First-principles data

In experiments on BaSnO3 (Pm-3m), the highest zone-centre phonon is 723 cm⁻¹ (cubic perovskite, single crystal, LO3 mode, flux-grown, far-IR spectroscopy). Calculations on cubic perovskite BaSnO3 with PBEsol, harmonic yield a lowest optical phonon at Γ (negative if imaginary) by PBEsol of 121 cm⁻¹, a highest phonon at Γ without the LO shift by PBEsol of 611 cm⁻¹, a lowest phonon among the waves that double the cell (negative if imaginary) by PBEsol of -51 cm⁻¹, a most imaginary phonon (negative, or 0 if there is none) by PBEsol of -51 cm⁻¹, a top of the phonon spectrum by PBEsol of 742 cm⁻¹ and a frequency of the octahedra's tilt (negative if imaginary) by PBEsol of -51 cm⁻¹.

With PBEsol, harmonic, we obtain for Li2PbGeS4 (I-42m) a lowest optical phonon at Γ (negative if imaginary) by PBEsol of 41 cm⁻¹, a highest phonon at Γ without the LO shift by PBEsol of 391 cm⁻¹, a lowest phonon among the waves that double the cell (negative if imaginary) by PBEsol of 27 cm⁻¹, a most imaginary phonon (negative, or 0 if there is none) by PBEsol of 0 cm⁻¹, a top of the phonon spectrum by PBEsol of 436 cm⁻¹ and a mean phonon frequency by PBEsol of 217 cm⁻¹.